DFT results

Crystal & Symmetry & Functional & Remark & Energy of mixing from HfTiGe2O8 and HfTiSi2O8 in the Imm2 structure [meV/atom] \\
\hline
HfTiSiGeO$_8$ & Imm2 & PBEsol & doubtful: the cell and its end members may not have kept one structure & 2.025 \\